Simulation summary

r2SCAN meta-GGA run on Ir1 Mg1 Ni1 in Imma, No. 74, 193Ir Mössbauer spectrum finished: Ir Mössbauer ΔE_Q = -2.72 mm/s, electric field gradient V_zz at Ir = -17.5 ×10²¹ V/m², (V_xx − V_yy)/V_zz at the Ir site = 0.20